Computed values

| Crystal | Symmetry | Case | Method | Remark | Result |
|---|---|---|---|---|---|
| dissociation of adsorbed AlBrCl into AlCl* and Br* on Al-terminated ZrAl3(110) (D0₂₃ structure) | - | - | optB88-vdW//rev-vdW-DF2 | the same calculation in rev-vdW-DF2 missed its lab check | activation barrier from the adsorbed reactant 0.21 eV |
| the aqueous cleavage of the Zn-O bond of Zn(OH)(H2O)2-OZn(OH)(H2O)2 (a cluster model of an oxide of In, Ga, Zn or Sn, such as IGZO or ITO) by HO2⁻ (keeping its O-O bond) | - | 3 further explicit waters, etchant at 1 mol/L, a path on which the metal first binds the new group | LC-ωPBE-D3(BJ)/SMD//B3LYP-D4 | this method missed its lab check; in ωB97M-V/SMD it lies below a neighboring minimum, so is no barrier from that side; includes the metal's uptake of water; the metal may hold too few waters; forms with a further bridge, which can be much lower, were left out | Gibbs energy of the first transition state relative to the separated reactants (Zn-O forms and H transfer, 25 °C) -25.4 kJ/mol |
| SiH3CH3 adsorbate on Si-terminated NbSi2(10-12) bearing 5.2 I atoms nm⁻² | - | periodic surface cell of 1.53 square nanometres | r²SCAN+rVV10//rev-vdW-DF2 | the same calculation in rev-vdW-DF2 missed its lab check on clean surfaces; the surface itself rearranges; an adsorbed state may be short-lived | adsorption energy (negative if bound) -0.41 eV |
| bixbyite In2O3 | Ia-3 | interstitial Fe, charge +2, 4 unpaired electrons | PBEsol (partly with r²SCAN force constants) + T-matrix | not checked against measurements; the defect's scattering is probably a little low; a charged defect's resonance can depend on the cell's size; leaves out scattering by the defect's spin or reorientation; rough, as an atom is too loosely held to be harmonic | lowest resonant phonon-scattering frequency (sharp or broad, from the scattering phase shifts) 1.1 THz |
| aluminum nitride | - | titanium–yttrium defect pair (Ti_Al–Y_Al), charge 0, spin 1/2, about Cs symmetry, nucleus: Al with 4 N at 1.87 to 1.91 Å, 2.95 Å from the atom with the most spin, mean of 2 alike | r²SCAN on HSE06 geometries | the isotropic part lacks core polarization | isotropic ²⁷Al hyperfine coupling a 3.03 MHz; axial ²⁷Al hyperfine coupling b (A∥ = a + 2b) 0.53 MHz |
| non-crystalline In–Ga–Zn oxide with [In]:[Ga]:[Zn] = 3:2:1 | - | metal with a share of the trapped electrons at an O vacancy holding one H (charge -1; with two electrons trapped on metals) | LAK ΔSCF on r²SCAN geometries | not checked against measurements; a learned potential made the glass; without the cell's charged background, about 0.2 eV higher per unit of positive charge; most sites may ionize in a larger cell; some sites include a lasting rearrangement of the glass; most sites are probably less stable than at charge +1 | core-level Ga 2p binding-energy shift (relative to its element's mean in the defect-free film, mean over 18 sites where that is Ga) -0.47 eV; core-level Ga 2p binding-energy shift (relative to its element's mean in the defect-free film, lowest of 18 sites where that is Ga) -0.93 eV; core-level Ga 2p binding-energy shift (relative to its element's mean in the defect-free film, highest of 18 sites where that is Ga) 0.07 eV; core-level Ga 2p binding-energy shift (relative to its element's mean in the defect-free film, mean over the 13 sites where it's bonded to 3 O) -0.55 eV; core-level Ga 2p binding-energy shift (relative to its element's mean in the defect-free film, mean over the 3 sites where it's bonded to 4 O) -0.15 eV; core-level In 3d binding-energy shift (relative to its element's mean in the defect-free film, mean over 39 sites where that is In) -0.45 eV |
| uncovered (111) face of iridium | - | Co atom (in C11H10Co2O5; bonded to 4 C and Co, and to Ir of the surface) of the adsorbed product of the step CCTBA → CO* + C11H10Co2O5* (CCTBA dissociates at its Co-C bond), at a coverage of 0.98/nm² | RPBE ΔSCF on r²SCAN+rVV10 geometries | not checked against measurements; the product may have lower forms; less sure for a transition metal in a compound | core-level Co 2p3/2 binding-energy shift (relative to Co bonded to 5 C and Co in gaseous CCTBA, after adding the adsorbate-free surface's work function) -2.73 eV |
| Ga-substitutional As in freestanding ML GaS | - | - | HSE06 hybrid DFT | a charge is only barely stable; such values missed their lab check | transition level above valence band (-1/-2) 3.15 eV; transition level below conduction band (-1/-2) 0.09 eV; transition level relative to the vacuum level (-1/-2) -3.63 eV |
| uncovered (0001) face of ruthenium | - | surface Ru atom (bonded to 9 Ru, and to C of the adsorbate; level with the adsorbate-free surface's top heavy atom; one of 2 alike) beside intact adsorbed Mo(C6H6)2, at a coverage of 0.99/nm² | r²SCAN ΔSCF on r²SCAN+rVV10 geometries | its lab check passed, but had no case like this; partly dissociated, with a bond stretched by over 18%; at best metastable, as a reacted form is lower | core-level Ru 3d5/2 binding energy (from the Fermi level, calibrated to one measured line) 279.68 eV; core-level Ru 3d5/2 binding-energy shift (relative to the substrate's own line) -0.32 eV; initial-state part of the Ru 3d5/2 shift (relative to the substrate's own line) -0.24 eV; final-state (screening) part of the Ru 3d5/2 shift (relative to the substrate's own line) -0.08 eV |
| Ta_Zr in a-ZrB2 | - | mean of the per-site values | RPBE on r²SCAN geometries | not checked against measurements; a learned potential made the glass | substitution energy (against bulk Ta and bulk Zr) 0.53 eV |
| Sb on Si's site near the interface of SiO2 on Si3N4 | - | 1.3 Å into the amorphous SiO2 from interface 2, at a site bonded to 1 N + 3 O | HSE06 hybrid DFT | one site in one model; shallow levels aren't counted | stable charge with the Fermi level at the VBM of amorphous Si3N4 1 e; stable charge with the Fermi level at the CBM of amorphous Si3N4 -1 e |
| amorphous gallium zinc oxide with an atomic Ga:Zn ratio of 1:1 | - | O atom (bonded to 2 Ga at 1.82 to 1.83 Å), quenched sample no. 8, free of defects | LAK on r²SCAN geometries | such values missed their lab check; a learned potential made the glass; the sign means little, as η is near 1 | quadrupole coupling C_Q of ¹⁷O -4.57 MHz |
| gas-phase dissociation FeCp(CO) → FeCp + CO | - | - | CCSD(T)//ωB97X-D3(BJ) | not checked against measurements; some of this molecule's thresholds have a large triples correction; a ground state's spin is unsure | bond dissociation energy at 0 K 1.77 eV |
| (-111) facet of monoclinic HfO2 hydroxylated to 2.3 terminal and 2.3 bridging OH sites per nm² | - | band of the antisymmetric Mo-O stretch of O bonded to Hf and Mo (mixed with the bend of OH bonded to two Hf; the lower in wavenumber of 2 such; one mode per cell) at the reacting site after the step O-H* + O-MoO2Cl* → (O)2MoO2* + HCl (earlier: MoO2Cl2 binds at O-H and loses Cl as HCl), slab model with a cell area of 1.3 nm² | r²SCAN+rVV10 | other bonds also changed, which the equation doesn't show; the product may have lower forms | mean length of the stretching bonds 1.821 Å; Cartesian force constant between the bond's two atoms (along the bond) 25.7 eV/Å²; share of the named motion in the band 41 % |
| clean (110) facet of NiAl | - | ordered monolayer of the phosphonic acid C2H7O3P (R-PO(OH)2 → RPO3H* + ½ H2, R = ethyl), grafting density 4.33 molecules/nm², 1 per simulation cell | BEEF-vdW on rev-vdW-DF2 geometries | this kind of calculation missed its lab check; such changes were mostly too negative | change in work function on coating -1.90 eV |
| (0001) β-Si3N4 bearing 6.0 Si-H bonds and 6.0 NH groups per nm² | - | etch step (*N)2(*NH)SiH + HF(g) + NH3(g) → (*N)(*NH)SiHF + *NH + NH3(g) (HF breaking the Si-N back bond (to *N), with NH3 as the proton's relay), lateral cell size: 1.50 nm² | rev-vdW-DF2//r²SCAN+rVV10 | not checked against measurements; a better way to the gas may need less | desorption energy of the gaseous product 0.31 eV |